DFT-r2SCAN run on Ti6VRh5 (No. 71) finished: hyperbolic spectral bandwidth Δ(ħω) = 0.00 eV, average interband ε₂ between 800 and 2500 nm = 50